Calculated properties

At the DFT (r2SCAN) level, monoclinic Mn2P2O7 (P21/c, #14) shows a directional harmonic mean hole mass ⟨1/mh*⟩⁻¹ of 1.642 m_0 and a max. atomic spin moment ms of 4.588 μB. According to DFT (LDA), cubic SiH4 (I-43m, #217) (-0.8% biaxial strain in the (111) plane) has a directional harmonic mean hole mass ⟨1/mh*⟩⁻¹ of 0.853 m_0, a total energy per atom referenced to zero strain of 0.259 meV per atom and an average of the two in-plane principal stresses (tension taken as positive) of -0.209 GPa. At the DFT (r2SCAN) level, ilmenite-type ZnGeO3 (+1.5% shear strain between [0001] and [1-100]) (remark: doubtful) shows a directional harmonic mean hole mass ⟨1/mh*⟩⁻¹ of 2.192 m_0. According to DFT (r2SCAN), rhombohedral Ti3Si4C7 (R3m, #160) (+2.4% biaxial strain in the (0001) plane) has a directional harmonic mean hole mass ⟨1/mh*⟩⁻¹ of 2.830 m_0, a total energy per atom referenced to zero strain of 17.29 meV per atom and an average of the two in-plane principal stresses (tension taken as positive) of 9.742 GPa. According to DFT (r2SCAN), monoclinic CsHSe (P21/m, #11) has a directional harmonic mean hole mass ⟨1/mh*⟩⁻¹ of 1.038 m_0. At the DFT (LDA) level, rhombohedral In2ZrCl6 (R-3, #148) shows a directional harmonic mean hole mass ⟨1/mh*⟩⁻¹ of 0.866 m_0. According to HSE06+D3, rhombohedral CIn4Cl6O (R3m, #160) (remark: doubtful) has a directional harmonic mean hole mass ⟨1/mh*⟩⁻¹ of 0.835 m_0. At the HSE06+D3(BJ) level, triclinic C10H24Cu2N4O8 (P-1, #2) (at 0.5 GPa) (remark: not the ground state; doubtful) shows a directional harmonic mean hole mass ⟨1/mh*⟩⁻¹ of 2.638 m_0. According to r2SCAN+D4, monoclinic C2HgN2Te2 (C2/m, #12) has a directional harmonic mean hole mass ⟨1/mh*⟩⁻¹ of 0.847 m_0. At the DFT (PBEsol) level, rhombohedral In2AsPO6 (R3m, #160) (remark: doubtful) shows a directional harmonic mean hole mass ⟨1/mh*⟩⁻¹ of 5.533 m_0. According to DFT (r2SCAN), cubic BaSrYFeO6 (F-43m, #216) (remark: doubtful) has a directional harmonic mean hole mass ⟨1/mh*⟩⁻¹ of 1.371 m_0. According to DFT (PBEsol), monoclinic Cs5AuCl4 (C2/m, #12) has a directional harmonic mean hole mass ⟨1/mh*⟩⁻¹ of 4.785 m_0. At the mBJ level, BaAl2O4 (P6322) (+2.4% biaxial strain in the (0001) plane, other dimensions held) (remark: doubtful) shows a directional harmonic mean hole mass ⟨1/mh*⟩⁻¹ of 3.284 m_0. According to r2SCAN+D3(BJ), C2H6Hg (P21/c) (+1.12% shear strain between [001] and [010]) (remark: doubtful) has a directional harmonic mean hole mass ⟨1/mh*⟩⁻¹ of 1.597 m_0. According to LMBJ, trigonal PbSbAsO6 (P312, #149) has a directional harmonic mean hole mass ⟨1/mh*⟩⁻¹ of 0.710 m_0. At the DFT (r2SCAN) level, CsIO3 (R3m) (-0.8% biaxial strain in the (0001) plane) (remark: doubtful: two programs disagree under PBEsol) shows a directional harmonic mean hole mass ⟨1/mh*⟩⁻¹ of 0.987 m_0.